DFT results

## the reaction CHCHCHC* → CCHCHC* + H* on Al/Ir-terminated IrAl(110)
rev-vdW-DF2 results
d_TS(C-H), breaking bond: 1.49 Å
TS imaginary mode frequency with a frozen slab (absolute value): 727 cm⁻¹
net QTAIM charge on the adsorbate in the transition state: -1.31 e
zero-point energy correction to the forward activation energy: -0.14 eV

## V_O with added N near the a-SiO2/a-InGaZnO4 interface, 0.3 Å into the a-SiO2 from interface 1
HISS results
remark: one site in one model; a metastable level in HSE06; includes a wider rearrangement of the stack; the same calculation in HSE06 missed its lab check
thermodynamic transition level ε(+3/+2) relative to the valence band maximum of amorphous InGaZnO4: 2.70 eV
thermodynamic transition level ε(+2/+1) relative to the valence band maximum of amorphous InGaZnO4: 1.59 eV
thermodynamic transition level ε(+1/0) relative to the valence band maximum of amorphous InGaZnO4: 2.52 eV
thermodynamic transition level ε(0/-1) relative to the valence band maximum of amorphous InGaZnO4: 2.67 eV

## TiCl4 on Mo(110) bearing a (2×1) half layer of O at threefold sites, molecular adsorption, coverage 0.89 nm⁻²
r²SCAN+rVV10 results
remark: partly dissociated, with a bond stretched by over 18%; at best metastable, as a reacted form is lower in r2SCAN+rVV10
closest bonding distance of adsorbate Cl to surface Mo: 2.60 Å
closest bonding distance of adsorbate Ti to surface O: 2.02 Å
largest change in Ti-Cl bond length on adsorption: 0.521 Å

## gas-phase reaction Si(CH3)3(OCH3) + Si(OOH)(OSiH3)3 → Si(CH3)3(OOSi(OSiH3)3) + CH3OH, second reactant: a molecular model of a hydroperoxide; surface modeled: silica
ωB97X-D3(BJ) results
Si–O internuclear separation for the new bond in the first-listed product: 1.70 Å
first-product Mayer bond order for the newly created Si–O bond: 0.92
Hirshfeld charge q(Si) at the first product's reaction site: 0.44 e
newly formed H–O bond distance in product 2: 0.96 Å
H–O Mayer bond order in the second product (new bond): 0.98

## antipolar Pbca Hf0.5Zr0.5O2 co-doped with 3.12% Gd and 3.12% Sc on the cation sublattice and charge-compensated by 1.56% vacancies on the O sublattice, stress-free, Hf15Zr15GdScO63 SQS supercell, one configuration
HSE06 on r²SCAN+rVV10 geometries results
remark: not checked against measurements; 4f levels left out
top of the occupied states relative to that of the polar Pca2_1 phase, anion-aligned: -0.09 eV
conduction band minimum relative to that of the polar Pca21 phase (aligned at the anions): 0.13 eV

## In in place of one Al atom in the top plane of the Al/Rh-terminated RhAl(110) surface
rev-vdW-DF2 results
height of In relative to the top atomic plane of the clean surface: 0.52 Å
In displacement from the ideal lattice site: 0.52 Å
r(In–nearest Rh): 2.73 Å
r(In–nearest Al): 3.04 Å
net Bader charge of In: 0.42 e
maximum host-atom displacement: 0.06 Å

## clean Si(001)-(2×1) with a single subsurface Sb dopant atom just under the site, reaction Si2H6(g) → Si2H5* + H* (dissociative adsorption) at the two atoms of one dimer (bare Si and bare Si), cell cross-section 2.36 nm² parallel to the surface
r²SCAN+rVV10 results
remark: its electronic state is in doubt
TS distance between the two Si atoms that become bonded: 2.77 Å
d(H–Si) at the TS (bond formed): 1.58 Å
d(Si–H) at the TS (bond cleaved): 1.78 Å
lower bound on the imaginary frequency of the transition state: 155 cm⁻¹

## monoclinic HfO2 in #14, C_O, 4-fold Hf-coordinated O site, mean distance 2.20 Å, total magnetic moment 1 μB for q = +1 and 0 μB for q = 0, metastable configuration for q = +1
HISS results
remark: one charge is never the lowest (negative U); such values missed their lab check
reorganisation energy λ for q = +1, starting at the q = 0 equilibrium geometry: 1.30 eV
mean number of phonons emitted (Huang–Rhys factor) on relaxing in charge state +1 from the charge 0 geometry: 35
effective phonon energy ħΩ in charge state +1, along the +1/0 configuration coordinate: 32 meV
reorganisation energy λ for q = 0, starting at the q = +1 equilibrium geometry: 1.27 eV
mean number of phonons emitted (Huang–Rhys factor) on relaxing in charge state 0 from the charge +1 geometry: 35
effective phonon energy ħΩ in charge state 0, along the +1/0 configuration coordinate: 31 meV

## amorphous 3:1:2 indium-gallium-zinc oxide, In atom (bonded to 5 O and 1 H; to 6 O without the defect; 1.88 Å from the defect) at interstitial H (charge -1; as H on metal; nearest metals Zn at 1.8 Å, In at 1.9 Å, Zn at 2.5 Å, In at 2.7 Å and Ga at 3.3 Å)
HSE06 on r²SCAN geometries results
remark: such values missed their lab check, which had only other elements; a learned potential made the glass; usually not the lowest form at this charge; includes a lasting rearrangement of the glass
indium-115 quadrupolar coupling C_Q: 161 MHz

## La,F-codoped polar orthorhombic ZrO2 (Pca2₁) with La on 12.5% of cation sites and F on 6.25% of anion sites, zero stress, single Zr28La4O60F4 SQS, single domain, axis 1 ∥ long axis, axis 3 ∥ P (fluorite reference)
PBEsol results
remark: not checked against measurements
33 component of the piezoelectric stress tensor e: -1.29 C/m²
31 component of the piezoelectric stress tensor e: -1.49 C/m²
32 component of the piezoelectric stress tensor e: -1.32 C/m²
15 component of the piezoelectric stress tensor e: -0.21 C/m²
24 component of the piezoelectric stress tensor e: 0.64 C/m²

## Si2Ti in #70, C54 crystal, b axis shortest and c longest, stretched parallel to [101], all but the axial stress relaxed
PBEsol results
Cauchy stress at 15% tensile strain: 22.6 GPa
Cauchy stress at 15.8% tensile strain: 22.7 GPa
Cauchy stress at 17.5% tensile strain: 22.3 GPa
Cauchy stress at 20% tensile strain: 19.4 GPa

## aqueous equilibrium [PO3(OH)]²⁻ ⇌ [PO4]³⁻ + H⁺
PBE0-D3(BJ)/SMD//B3LYP-D4 with no outer waters and a literature proton hydration energy results
remark: the same calculation in ωB97M-V/SMD missed its lab check; the method's mean absolute error on like measurements is 4.1 log units
acid dissociation constant (pKa) at 25 °C: 24.2

## MoSi2 in #139, vacancy-assisted lithium migration, substitutional on the Si site, paired with a Si vacancy, chemical potentials limited by the elemental phases or spontaneous vacancy formation, competing compounds neglected
optB86b-vdW on r²SCAN geometries results
remark: the same calculation in r2SCAN missed its lab check; may not be converged with the cell's size; diffusion in real samples may be far faster
diffusion activation energy at the equilibrium vacancy concentration under Mo-rich conditions: 2.51 eV
diffusion activation energy at the equilibrium vacancy concentration under Si-rich conditions: 3.20 eV

## a free-standing (0001) film of 10 cation layers cut from wurtzite (P63mc) GaN, 2×2 cell, with 3 × (OH⁻ added on the positive face and H⁺ added on the negative face) per 35 Å² cell
r²SCAN+rVV10 results
remark: not checked against measurements
vertical distance from cation layer 7 to cation layer 8, counted from the surface with positive bound charge: 2.592 Å
vertical distance from cation layer 8 to cation layer 9, counted from the surface with positive bound charge: 2.592 Å
vertical distance from cation layer 9 to cation layer 10, counted from the surface with positive bound charge: 2.599 Å

## ferroelectric Bi2O9SrTa2, H_i
HSE06 + a hydrogenic model with r²SCAN's band mass results
remark: a lower state may be missing; the host's gap is unsure
charge-state transition level (+/0) referenced to the VBM: 3.79 eV
charge-state transition level (+/0) under the CBM: 0.00 eV

## PtSi in #62, Cu_Si
PBEsol + defect scattering theory results
remark: not checked against measurements; the crystal distorts easily, so it may depend on the cell
average residual resistivity per at.% over crystal directions, dilute limit: 8.74 μΩ cm per at.%
Δρ_0,a/c in the dilute limit: 8.10 μΩ cm per at.%
specific residual resistivity along the b axis (dilute limit): 8.17 μΩ cm per at.%
specific residual resistivity along the c axis (dilute limit): 9.94 μΩ cm per at.%